DFT results

HSE06 ΔSCF on r²SCAN geometries run on amorphous InGaZnO_x (In/Ga/Zn molar ratio 1/1/4), O atom (neighbours Ga at 1.82 Å (which has 4 O), Zn at 1.90 Å (3 O), Zn at 1.95 Å (4 O); 3.13 Å from the defect) at an O vacancy (charge 0; the missing O was bonded to 3 Zn; nearest metals Zn at 1.6 Å, Zn at 1.7 Å, Zn at 2.1 Å, Zn at 3.0 Å and Zn at 3.0 Å) (remark: not checked against measurements; a learned potential made the glass) finished: O 1s binding energy relative to the average for oxygen in the defect-free film = -0.17 eV
HSE06 ΔSCF on r²SCAN geometries run on amorphous InGaZnO_x (In/Ga/Zn molar ratio 10/1/1), O atom (neighbours In at 2.08 Å (which has 5 O), In at 2.22 Å (5 O), In at 2.25 Å (5 O), In at 2.36 Å (6 O)), non-defective cell, melt-quench realization 5 (remark: not checked against measurements; a learned potential made the glass) finished: O 1s binding energy relative to the average for oxygen in the defect-free film = 0.23 eV
HSE06 ΔSCF run on amorphous HfO2 on amorphous SiO2, O atom (bonded to 3 Hf at 2.01 to 2.10 Å; 3.1 Å from the defect's centre; 2.7 Å into the amorphous HfO2 from the interface) at an O vacancy with added 2 H (charge -2; 1.1 Å into the amorphous HfO2 from the interface) in a stack (remark: atoms' shifts narrowly missed their lab check; one small model of the interface) finished: EB − ⟨EB⟩ for O 1s (average taken inside the amorphous HfO2 without the defect) = -0.64 eV
HSE06 ΔSCF on r²SCAN geometries run on α-Al2O3, complex of a lanthanum substitutional on aluminum and a fluorine substitutional on oxygen, charge -1, atom: O with 3 Al at 1.83 to 1.86 Å, 1 F at 2.22 Å and 1 La at 2.59 Å, 2.2 Å from the defect (remark: such values missed their lab check) finished: O 1s binding energy shift with respect to the pristine bulk = -1.30 eV